Simulation summary

Formula & Case & Method & Remark & Result \\
\hline
Ge(110), with one H on each top Ge atom & etch step (*Ge)(*GeH)GeF2 + HF(g) + HF(g) → (*GeH)GeF3 + *GeH + HF(g) (HF breaking the Ge-Ge back bond, with a second HF as the proton's relay; once the site has reacted with 1 HF), 1.36 nm² cell & r2SCAN+rVV10 & this method missed its lab check on barriers; a higher saddle may lie on the way; the relay never takes the proton & E_a (from the adsorbed state) 1.67 eV; E_TS (relative to separated reactants) 0.72 eV; reverse activation energy from an intermediate 1.68 eV \\
β-Si3N4(0001) with 6.0 NH2 and 6.0 NH per nm² & reaction N-Si(SiCl3)Cl2* + N2H4 → N-Si(SiCl3)Cl(NHNH2)* + HCl (co-reactant's ligand exchange; following N-H* + Si2Cl6 → N-Si(SiCl3)Cl2* + HCl; the grafted Si is bonded to one NH of the surface; SiCl3 = trichlorosilyl), 1.50 nm² cell & r2SCAN+rVV10 & this method missed its lab check on barriers; a higher saddle may lie on the way & E_a from the adsorbed state 0.92 eV; TS energy vs. separated reactants 0.10 eV; barrier for the back reaction of the adsorbed products 0.80 eV; overall barrier height, largest energy difference between any state and a later, higher one, counting desorption 1.17 eV \\
amorphous SiO2 slab carrying 4.1 F atoms per nm² of surface & etch step (*O)2SiF2 + CH3F(g) → (*O)SiF3 + *OCH3 (CH3F breaking the Si-O back bond; once the site has reacted with 1 HF), Si site, starting coordination 2 F (1.56, 1.57 Å) + 2 O (1.60, 1.60 Å), rupture of the 1.60 Å bond, lateral cell area 1.45 nm² & rev-vdW-DF2//r2SCAN+rVV10 & r2SCAN+rVV10 missed its lab check on barriers; one patch of a glass that a learned potential made; one site of one small amorphous model; the surface is metastable, as it has a lower form & E_a (from the adsorbed state) 2.27 eV; E_TS (relative to separated reactants) 1.98 eV; reverse activation barrier 2.40 eV; E_a,overall (largest value of later-state energy minus earlier-state energy) 2.27 eV \\
OH-functionalized silicon (111) with a single Si-OH bond at each outermost atom & etch step (*Si)3Si(OH) + HCl(g) → (*Si)3SiCl + H2O(g) (HCl replacing OH), cell area 1.15 nm² & HSE06-D3(BJ)//r2SCAN+rVV10 & r2SCAN+rVV10 missed its lab check on barriers; a higher saddle may lie on the way; the saddle covers only a later part of the step & E_a (from the adsorbed state) 0.62 eV \\
(110) face of silicon capped with hydrogen atoms & reaction H* + H* → H2(g) (recombinative desorption) at two top atoms that face each other across a trough (Si-H and Ge-H), 1.25 nm² supercell & rev-vdW-DF2//r2SCAN+rVV10 & r2SCAN+rVV10 missed its lab check on barriers & activation energy E_a 2.00 eV; barrier for the back reaction of the adsorbed products 0.11 eV \\